HfTeSe, nanosheet; PBE; work function Φ: 4.9 eV
Ni2Pd2Co (space group I4mm), (110) surface, 7.4 Å thick; PBEsol; work function Φ: 5.0 eV
palladium (Pd) (space group Fm-3m), (001) surface, 7.9 Å thick; PBEsol; work function Φ: 5.2 eV; vs experimental value: Pd (Fm-3m): work function = 4.99 eV (value at 0 K, vacuum thermionic emission)
tungsten disulfide (WS2), substitutional vanadium impurity at the W site in a sheet, 8.33% V-doped; PBEsol; work function Φ: 5.8 eV
NiPtRu2 (space group P4mm), (110) surface, 5.7 Å thick; WC; work function Φ: 5.1 eV
magnesium tin nitride (MgSnN2) (space group P-6m2), (11-20) surface, 5.6 Å thick; WC (remark: doubtful); work function Φ: 4.7 eV
face-centered cubic lead, (001) surface, 9.8 Å thick; PBEsol; work function Φ: 4.1 eV; vs experimental value: Pb (Fm-3m): work function = 4.01 eV (photoelectric)
Rh2SiGe (space group Pmc2_1), (010) surface, 12.9 Å thick; LDA; work function Φ: 4.9 eV
FeCoB2 (space group Pmn21), (100) surface, 6.0 Å film; PBE; work function Φ: 5.0 eV
NiAs-type vanadium phosphide (space group P6_3/mmc), (10-10) surface, 8.0 Å thick; PBE; work function Φ: 4.7 eV
Ce2O3 (space group P-3m1), (0001) surface, 5.9 Å film; revPBE; work function Φ: 2.4 eV; vs experimental value: Ce2O3 (phase not stated): work function = 3.21 eV (1700 K, effective work function, thermionic emission)
MoNb2Si6 (space group C222), (001) surface, 13.1 Å thick; PBEsol; work function Φ: 4.0 eV